DFT results

formula  space group  theory  remark  E_form [eV atom⁻¹]
CdZn7S4Se4  P3m1  DFT-LDA  doubtful: it includes the strain energy of another functional's geometry  -0.72
Sr2SiGeO6  Fm-3m, no. 225  MS0  -  -2.63